DFT results

Q: What does DFT (r2SCAN) give for an O atom (bonded to 2 In and 1 Ga; to 2 In and 2 Ga without the defect; 2.52 Å from the defect) at an O vacancy (charge +2; the missing O was bonded to 1 In and 2 Ga; nearest metals Ga at 1.7 Å, Ga at 1.9 Å, In at 2.2 Å, In at 3.2 Å and Ga at 3.5 Å) in a-In-Ga-O (cation ratio In:Ga = 1:2) (remark: not checked against measurements; a learned potential made the glass; without the cell's charged background, about 0.2 eV higher per unit of positive charge; with the core hole its sign may differ)?
A: The initial-state O 1s core-level binding energy shift relative to the O average in the defect-free film is 0.43 eV and the O 1s binding energy shift in the initial-state approximation, relative to the same atom without the defect is 0.42 eV.

Q: What does hybrid DFT (HSE06) give for a single vacancy adjacent to F in an interstitial position in diamond cubic silicon (in its lowest form at each charge)?
A: The E(+1/0) - E_VBM is 0.36 eV, the pressure derivative of the (+1/0) level position above the valence-band maximum is -30 meV/GPa and the pressure coefficient of the (+1/0) transition level relative to the conduction band, as depth below the CBM is 13 meV/GPa.

Task: estimate the B2GP-PLYP-D3(BJ)//ωB97X-D3(BJ) result for the gas-phase dissociative ionization e⁻ + CHCl=CHCl → CHClCCl + H⁺ + 2 e⁻ (parent molecule: (Z)-1,2-dichloroethylene) (remark: this method's mean absolute error is over its lab check's limit).
Answer: thermochemical threshold E_th(0 K) 18.18 eV

Task: estimate the rev-vdW-DF2 result for the reaction Mo(N(CH3)2)2(NH)* → Mo(HN(CH3)2)(N(CH3)2)N* on Mo/N-terminated β-Mo2N(001).
Answer: stretched N-H bond length in the TS geometry (bond breaking) 1.20 Å, TS N···H distance (bond formation) 1.44 Å, abs(ν_imag) at the TS, rigid slab 1249 cm⁻¹, q_Bader(ads) at the TS -0.70 e and change in forward activation energy on including zero-point energy -0.14 eV

Task: estimate the RPBE result for Al at the (11-23)[1-100] symmetric tilt grain boundary of hcp Ru (one solute atom per 0.83 nm²) (remark: only its sign in r2SCAN was checked against measurements).
Answer: effect of solute on work of separation, per solute atom, Rice-Wang (positive = cohesion-enhancing, negative = embrittling), ground-state solute site on either fracture surface -0.46 eV

Task: estimate the r²SCAN ΔSCF result for C on N's site next to a vacancy of N in beta-Si3N4 (P63/m) (charge +2, on the N site with 3 Si at 1.73 Å and the N site with 3 Si at 1.73 to 1.74 Å, atom: C with 3 Si at 1.68 to 1.78 Å, part of the defect) (remark: such values missed their lab check).
Answer: C 1s BE shift referenced to the carbon-on-silicon defect with charge 0 -6.57 eV, initial-state contribution to the C 1s core-level shift relative to substitutional C on the Si site in charge state 0 -6.20 eV and final-state contribution to the C 1s core-level shift relative to C on the Si site in charge state 0 -0.37 eV

Task: estimate the HSE06-D3(BJ)//r²SCAN+rVV10 result for the etch step (*NH)3SiF + HCl(g) → (*NH)2SiClF + *NH2 (HCl breaking the Si-N back bond; NH in place of three of the site's O neighbours) on α-cristobalite SiO2(101) with 4.9 single silanols per nm² (1.63 nm² cell) (remark: not checked against measurements).
Answer: energy of adsorption before the reaction step (negative if bound) -0.50 eV, product energy with respect to the separated reactants 0.16 eV and ΔE (separated reactants → product, best site) -0.16 eV

Q: What does r²SCAN with semicore states give for an O atom (bonded to 2 In and 1 Zn at 1.96 to 2.04 Å) in a-InGaZnO4 (low density, 5.53 g/cc) (defect-free, quenched sample 1) (remark: such values missed their lab check; a learned potential made the glass)?
A: The C_Q(¹⁷O) is 4.59 MHz.

Q: What does ωB97M-V//ωB97X-D3(BJ) give for dissociative electron ionization of gaseous FeI2(CO)4 to CO, rearranged FeI2(CO)3⁺ and 2e⁻ (remark: not checked against measurements; a ground state's spin is unsure; spin-contaminated; lacks the spin-orbit correction)?
A: The thermochemical threshold E_th(0 K) is 9.70 eV.

Task: estimate the harmonic transition-state theory on RPBE//rev-vdW-DF2 result for SiI* dissociation to I* and Si* on Si-terminated IrSi(011) (indexed with b < a < c) (remark: an adsorbate has partly split).
Answer: log10 of the forward rate constant in s⁻¹ at 200 °C 12.1, log10 of the forward rate constant in s⁻¹ at 300 °C 12.2 and log10 of the forward rate constant in s⁻¹ at 400 °C 12.2

Task: estimate the HSE06 on r²SCAN+rVV10 geometries result for yttrium-doped wurtzite GaN (33.3% of cation sites) ((0001) film at +1% biaxial strain, one quasi-random Ga32Y16N48 cell, uniform polarization reversal through the layered hexagonal structure).
Answer: calculated energy band gap (at the transition state) 2.54 eV

Task: estimate the harmonic transition-state theory on optB88-vdW//rev-vdW-DF2 result for the reaction TaF3* → TaF2* + F* on Si-terminated TaSi2(10-12) (remark: the same calculation in rev-vdW-DF2 missed its lab check on barriers).
Answer: log10 of the forward rate constant in s⁻¹ at 200 °C 7.6, log10 of the forward rate constant in s⁻¹ at 300 °C 8.6, log10 of the forward rate constant in s⁻¹ at 400 °C 9.3, log10 of the reverse reaction rate per site in s⁻¹ at unit coverages and 300 °C 6.8 and log10 of the reactive sticking probability at 300 °C 0.0

Task: estimate the HSE06 on r²SCAN geometries result for an In atom (neighbours O at 2.09, 2.22, 2.24, 2.30 and 2.45 Å; H at 1.79 Å; nearest metal In at 3.11 Å; 1.79 Å from the defect) at an O vacancy holding two H (charge 0; as two H on metals; the missing O was bonded to 3 In and 1 Zn; nearest metals In at 2.0 Å, In at 2.5 Å, Zn at 2.5 Å, In at 2.7 Å and In at 2.8 Å) in amorphous In-Ga-Zn oxide (In:Ga:Zn = 5:1:3) (remark: such values missed their lab check, which had only other elements; a learned potential made the glass; includes a lasting rearrangement of the glass).
Answer: ¹¹⁵In quadrupole coupling C_Q (eQV_zz/h) -399 MHz and η (EFG) 0.29

Task: estimate the LDA on r²SCAN+rVV10 geometries result for La dopant on the Hf site at the 180° (010) domain wall in orthorhombic Pca2_1 Hf0.5Zr0.5O2 (with the tetragonal pattern reversed and the polar layers in register, which is locally Pbca, cations ordered in planes that alternate along c, charge -1, defect at (0, 0, 0) of the non-polar parent's cell, one defect per 53 Å² of wall, wall moving with oxygen crossing the cation plane) (remark: not checked against measurements).
Answer: ΔE‡ for motion of the undefected domain wall, same area of wall 0.766 eV

Q: What does rev-vdW-DF2//r²SCAN+rVV10 give for ZrCl4 adsorbed on single-layer WS2 without a substrate (coverage 0.72 per nm², intact) (remark: not checked against measurements)?
A: The E_slab+ads − E_slab − E_ads,free is -0.42 eV.

Task: estimate the HSE06 on r²SCAN geometries result for an In atom (with a share of the trapped electrons; neighbours O at 2.10, 2.22, 2.30 and 2.49 Å; nearest metal Ga at 2.65 Å; 3.44 Å from the defect) at interstitial H (charge -1; as a hydroxyl; nearest metals Ga at 2.4 Å, Zn at 2.5 Å, Zn at 2.5 Å, Zn at 2.7 Å and Ga at 2.7 Å) in amorphous InGaZnO_x (In/Ga/Zn molar ratio 1/3/2) (remark: such values missed their lab check, which had only other elements; a learned potential made the glass; metals trap two of the electrons, and in HSE06 such forms are almost never as stable as charge +1; includes a lasting rearrangement of the glass; the sign means little, as η is near 1).
Answer: ¹¹⁵In quadrupole coupling C_Q (eQV_zz/h) -499 MHz and η (EFG) 0.90

Q: What does optB88-vdW//r²SCAN+rVV10 give for the reaction [C2H3O2]* + Mo(C6H6)2 → [C2H3O2]Mo(C6H6)* + C6H6 at a full inhibitor layer of acetic acid (bound by AcOH + OH* → C2H3O2* + H2O; 5.4 per nm²), less one molecule per cell, on non-crystalline Al2O3 with 7.2 surface OH groups per square nanometer (1.11 nm² cell) (remark: not checked against measurements; a lower path may exist; a structure isn't fully relaxed; from a constrained structure, not a true saddle; one patch of a glass that a learned potential made; the constraint may raise the top; the reference layer relaxed to a lower form; the slab has a lower form; the true top may be higher)?
A: The TS energy relative to separated reactants is 1.33 eV.

Q: What does r²SCAN+rVV10//rev-vdW-DF2 give for *CH3CCCCH2 → *CH3CCCCH + *H over Mo(110) (remark: the same calculation in rev-vdW-DF2 missed its lab check)?
A: The energy barrier for the surface reaction from the adsorbed initial state is 0.34 eV.

Task: estimate the B2GP-PLYP-D3(BJ)//ωB97X-D3(BJ) result for the gas-phase dissociative ionization e⁻ + GeMeI3 → GeMeI2⁺ + I + 2 e⁻ (remark: not checked against measurements).
Answer: thermochemical threshold E_th(0 K) 9.78 eV

Task: estimate the ωB97M-V//ωB97X-D3(BJ) result for the gas-phase release of a singly charged hydrogen cation from AsH2I⁺ to form AsHI (remark: not checked against measurements; the ion may have a lower form).
Answer: energy change on dissociation at 0 K 7.04 eV

Task: estimate the B2GP-PLYP-D3(BJ)//ωB97X-D3(BJ) result for the vapor-phase elimination of atomic Cl from MgCl(SH) to give Mg(SH) (remark: not checked against measurements).
Answer: ΔE_diss(0 K) 4.69 eV

Q: What does rev-vdW-DF2 give for O2(ads) on O-precovered Rh(111) with an O areal density of 9.9 × 10^14 cm⁻² (1.01 nm² cell) (remark: the layer rearranges into a higher form than its reference, and a lower one may exist; the search may have missed a lower arrangement of the layer)?
A: The minimum bond length from adsorbed-species oxygen to surface rhodium is 1.97 Å and the intra-adsorbate O–O bond length is 1.36 Å.

Task: estimate the ωB97M-V//ωB97X-D3(BJ) result for the gas-phase dissociation SnF2I⁻ → SnF2⁻ + I (remark: not checked against measurements).
Answer: energy change on dissociation at 0 K 3.40 eV

Q: What does RPBE give for W(110) with Pt in a quarter of its top layer (remark: the added element's arrangement is assumed)?
A: The WF is 4.64 eV.